DFT results

Calculations on Al2BaO4 [C2] (-3.6% uniaxial strain along [001]) with r2SCAN (remark: without LO-TO splitting) yield a highest optical phonon frequency at Γ of 967 1/cm.